[RPBE on rescaled r2SCAN geometries] tetragonal Al2Cu (I4/mcm), Ti_Al + C_i defect complex, θ phase structure, 96-site supercell, 4.62 Å apart, sharing 1 host neighbour, C beside 4 Al (remark: not checked against measurements; the interaction reaches far, so further shells and periodic images may matter): binding energy (positive if they attract) = 0.133 eV
[r2SCAN+rVV10] AlCl3 on GaN(0001) with 0.75 F per top Ga atom, coverage 0.95 per nm², intact (remark: not checked against measurements; partly dissociated, with a bond stretched by over 18%; the slab has an unscreened polarization field; at best metastable, as a reacted form is lower in r2SCAN+rVV10; a bond of the surface opens): adsorption energy (against half a free Al2Cl6 molecule) = -2.96 eV
[scalar-relativistic MP2] an isolated pair of neutral C and Nb atoms, lowest electronic state found, spin-unrestricted (remark: unlike r2SCAN's): net number of unpaired spins (0.45 Å apart) = 1, net number of unpaired spins (0.5 Å apart) = 1
[r2SCAN on r2SCAN+rVV10 geometries] Ir(111), with a quarter layer of O in fcc hollows (2×2), O atom (bonded to S, and to Ir of the surface; one of 2 alike) of intact adsorbed SO2, coverage 0.98 per nm² (remark: a bond of the surface opens): Bader charge of O (ground state) = -1.17 e, Bader charge of O (with the core hole, counting its charge) = -0.75 e, adsorbate's gain of Bader electrons with the core hole (which overstates the charge transfer) = 0.59
[rev-vdW-DF2] the reaction CH3I* → CH3* + I* on Si-terminated CoSi2(111): C-I distance in the transition state (breaking bond) = 2.76 Å, magnitude of the transition state's imaginary frequency (rigid slab) = 281 cm-1, net Bader charge on the adsorbate in the transition state = -0.16 e, zero-point correction to the forward barrier = -0.07 eV
[HISS] H_i point defect near the interface of a-HfO2 on a-InGaZnO4, 0.3 Å into the amorphous HfO2 from interface 1, bonded to 1 O at charge +1, bonded to 1 In + 1 Zn at charge -1 (remark: one site in one model; one charge is only metastable; the same calculation in HSE06 missed its lab check): transition level above valence band of amorphous InGaZnO4 (+1/0) = 6.82 eV
[DFT-r2SCAN] N at the coincidence interface of Mo(110) with N-terminated TiN(111), one solute atom per 0.98 nm², matched at 14:13 surface cells, rotated by 0.8°, TiN strained by 0.2% and -2.7% (remark: this method missed its lab check; an idealized interface, with no sites tried inside the TiN; the fracture surfaces are metastable): Rice-Wang change in the work of separation per solute atom (negative if embrittling) (solute on the Mo fracture surface) = -1.00 eV, change in the work of separation per area (solute on the Mo fracture surface) = -0.16 J/m²
[DFT-r2SCAN] amorphous ternary oxide containing gallium and zinc in a mole ratio of 1 to 5, Zn atom (bonded to 4 O; to 5 O without the defect; 3.46 Å from the defect) at an O vacancy (charge 0; the missing O was bonded to 4 Zn; nearest metals Zn at 1.4 Å, Zn at 1.9 Å, Zn at 1.9 Å, Ga at 3.3 Å and Zn at 3.5 Å) (remark: not checked against measurements; a learned potential made the glass; with the core hole its sign may differ): initial-state Zn 1s binding-energy shift (relative to its element's mean in the defect-free film) = 0.49 eV, initial-state Zn 1s binding-energy shift (relative to the same atom without the defect) = 0.10 eV
[r2SCAN-D4//ωB97X-D3(BJ)] gas-phase dissociative electron attachment e⁻ + ScCl2(SMe) → ScCl(SMe) + Cl⁻ (remark: not checked against measurements): thermochemical threshold energy at 0 K = 1.83 eV
[DFT-r2SCAN] amorphous-phase In2O3, O atom (bonded to 4 In; 3.87 Å from the defect) at interstitial H (charge -1; as a hydroxyl; nearest metals In at 2.9 Å, In at 2.9 Å, In at 2.9 Å, In at 3.0 Å and In at 3.0 Å) (remark: such values missed their lab check; a learned potential made the glass; it may ionize in a larger cell; metals trap two of the electrons, and in HSE06 such forms are almost never as stable as charge +1; includes a lasting rearrangement of the glass): quadrupole coupling C_Q of ¹⁷O = 1.40 MHz, field-gradient asymmetry η = 0.75
[ωB97M-V//ωB97X-D3(BJ)] gas-phase dissociative ionization e⁻ + BMe2 → BMe + CH3⁺ + 2 e⁻ (remark: not checked against measurements): thermochemical threshold energy at 0 K = 12.85 eV
[rev-vdW-DF2] RhAl(110) slab with one Cl atom substituted at the Rh site 4.3 Å below its Al/Rh-terminated surface: height of Cl above the clean surface's top atoms = -3.72 Å, displacement of Cl from the lattice site = 0.62 Å, distance from Cl to the nearest Al = 2.39 Å, distance from Cl to the nearest Rh = 2.57 Å, Bader charge of Cl = -0.98 e, largest displacement of a host atom = 0.25 Å
[rev-vdW-DF2] dicobalt hexacarbonyl tert-butylacetylene adsorbed on bare TiN(100), coverage 0.56 per nm², intact (remark: the same calculation in r2SCAN+rVV10 missed its lab check; partly dissociated, with a bond stretched by over 18%): adsorption energy (negative if bound) = -2.18 eV
[HSE06 at r2SCAN's lattice] ZB GaAs, B_Ga, charge 0, Td symmetry: mean distance from B to 4 As neighbours (for the defect's B, 64-site cell, one k-point) = 2.168 Å
[DFT-PBEsol] cubic Mo3Si (Pm-3n), substitutional C (C_Mo) in the off-centre configuration (remark: not checked against measurements): formation energy relative to that of C's most stable site (extreme Mo-rich limit, where a native defect costs no energy) = 1.41 eV, formation energy relative to that of C's most stable site (extreme Si-rich limit, where a native defect costs no energy) = 0.00 eV, formation energy relative to that of C's most stable site (chemical potentials midway between their two extremes) = 0.00 eV
[HSE06 (partly with r2SCAN force constants) + T-matrix and Boltzmann transport] zinc-blende InP, Ru_In, charge +1, no free-carrier scattering, 1e20 defects/cm³, 300 K, relaxation-time approximation (remark: the same calculation in r2SCAN missed its lab check on dopants that give free carriers; the defect's scattering is probably a little low; from a small supercell, whose images affect the defect strongly): phonon frequency (below which 50% of the heat is carried) = 1.3 THz, phonon mean free path (below which 50% of the heat is carried) = 740 nm
[DD-RSH-CAM] α-AlF3, Ti_i (remark: a lower state may be missing; the guest may have taken a host atom's site; less sure for a partly filled d or f shell; the carriers may be the host's own; a charge may not be stable; the host's gap may be too wide; this method missed its lab check): transition level above valence band (+4/+3) = 4.01 eV, transition level below conduction band (+4/+3) = 11.51 eV
[rev-vdW-DF2 on r2SCAN+rVV10 geometries] single W atom on freestanding 1H-WSe2 monolayer with two adjacent Se vacancies in the top Se layer (remark: not checked against measurements; from below, a trap on the path costs more to leave; leaving the opening costs more): barrier to pass through the sheet from where it lands (from above) = 1.74 eV, barrier to pass through the sheet from where it lands (from below) = 0.10 eV
[scalar-relativistic ωB97M-V] homonuclear pair of neutral nitrogen atoms in isolation, lowest electronic state found, relative to the separate atoms (remark: not checked against measurements): interaction energy (0.25 Å apart) = 761.1 eV, interaction energy (0.3 Å apart) = 519.5 eV, interaction energy (0.35 Å apart) = 374.2 eV, interaction energy (0.4 Å apart) = 274.0 eV, interaction energy (0.45 Å apart) = 196.9 eV, interaction energy (0.5 Å apart) = 138.3 eV
[transition-state theory on rev-vdW-DF2//r2SCAN+rVV10] bare C54-TiSi2(001), reaction MoO2Cl2 → MoO2Cl2* (between the inhibitors) at a full inhibitor layer of pyridine (bound by pyridine → C5H4N* + H*; 3.8 per nm²), 1.57 nm² cell, gas at 10 Pa (remark: not checked against measurements; a lower path may exist; from a constrained structure, not a true saddle; the adsorbed precursor is ionized, so this holds only at about one per cell; the product can fall back, so it assumes a further step that takes 1 s; the slab has a lower form; the top may be a constrained point on the way into the layer; with estimated vibrations): log10 of the net rate per site in s⁻¹, ignoring competing reactions (250 °C) = 2.6, log10 of the net rate per site in s⁻¹, ignoring competing reactions (400 °C) = -1.1, log10 of the net rate per site in s⁻¹, ignoring competing reactions (550 °C) = -3.4
[r2SCAN+rVV10//rev-vdW-DF2] conversion of adsorbed Al(C2H5)3Cl and adsorbed Ta(CH3)3Cl into adsorbed Ta(C2H5)(CH3)3Cl and adsorbed Al(C2H5)2Cl on Al-terminated Al3Ta(110) (remark: this method puts whole depositions too far uphill): reaction energy (each species adsorbed separately) = 0.14 eV
[PBE0-D3(BJ)/SMD//B3LYP-D4] wet-chemical oxidation of the Si-H bond in SiHF2-H with an aqueous H2O2 solution, 3 further explicit waters, etchant at 1 mol/L, multistep oxidation (remark: this method missed its lab check): Gibbs energy of the reactant complex relative to the separated reactants (25 °C) = 23.7 kJ/mol, Gibbs energy of the first transition state relative to the separated reactants (Si-O forms and H transfer, 25 °C) = 31.7 kJ/mol, Gibbs energy of the intermediate relative to the separated reactants (adduct, 25 °C) = 27.2 kJ/mol, Gibbs energy of the second transition state relative to the separated reactants (Si-O forms, H-O forms, Si-H breaks, O-O breaks and H transfer, 25 °C) = 68.7 kJ/mol, Gibbs energy of the product complex relative to the separated reactants (25 °C) = -437.7 kJ/mol
[PBE0-D3(BJ)] gaseous PH2(NEt2): dipole moment = 1.50 D, HOMO energy = -6.51 eV, calculated HOMO-LUMO gap = 6.28 eV, zero-point energy = 413.1 kJ/mol, standard entropy at 298 K = 377 J/(mol K), harmonic wavenumber of the strongest infrared band = 2281 cm-1
[ωB97X-D3(BJ)] an intermediate of the gas-phase addition WOCl4 + BH3 → WH(BH2O)Cl4, singlet, with both the old and the new bonds: entropy at 298 K and 1 bar relative to the separated reactants = -151.0 J/(mol K), W-B distance (additional bond between the two reactants) = 2.44 Å, W-B Mayer bond order (additional bond between the two reactants) = 0.30, total Hirshfeld charge on the first reactant's atoms = 0.12 e